wurtzite aluminum nitride, Hf_Al–Y_Al pair, charge 0, spin 1/2, about C1 symmetry, nucleus: Al with 4 N at 1.87 to 1.89 Å, 3.18 Å from the atom with the most spin / DD-PBE0 on HSE06 geometries (remark: the isotropic part lacks core polarization) / ²⁷Al isotropic hyperfine coupling constant 22.9 MHz / ²⁷Al anisotropic hyperfine constant b (A∥ = a + 2b) 0.97 MHz
hydroxylated α-Al2O3(0001) (15.3 bridging OH/nm²), surface O atom (bonded to 2 Al, and to Al of the adsorbate; 0.1 Å below the adsorbate-free surface's top heavy atom; one of 2 alike) beside the adsorbed product of the step O-H* + O-AlMe(OiPr)* → (O)2Al(OiPr)* + CH4 (earlier: AlMe2(OiPr) monomer binds at O-H and loses Me as CH4), surface coverage 0.73 nm⁻² / r2SCAN ΔSCF on r2SCAN+rVV10 geometries (remark: its lab check passed, but had no case like this; the product may have lower forms) / binding energy E_b of the oxygen 1s level with respect to the vacuum level of the surface without adsorbates (calibrated to one measured line) 534.00 eV / oxygen 1s core-electron binding energy shift (ΔCEBE) from the same level in the substrate -0.24 eV / initial-state component of the O 1s binding energy shift with respect to the substrate line -0.71 eV / O 1s XPS shift due to final-state effects, measured from the substrate's own peak 0.47 eV